{"compound": "Ge(111) bearing one Cl per top Ge atom, following adsorption of 3.2 Cl per nm²", "system": "1.25 nm² supercell", "method": "r2SCAN+rVV10", "remark": "a rebuilt layer, which a real surface needn't reach; from a provisional projection", "avg. ICOHP(Ge–Ge) of intact backbonds before modification (lifted surface Ge bound to 1 added Cl) [eV]": -5.28, "mean ICOHP of the surviving back bonds to germanium after modification, for a lifted surface germanium atom bonded to 1 of the added chlorine atoms [eV]": -4.84}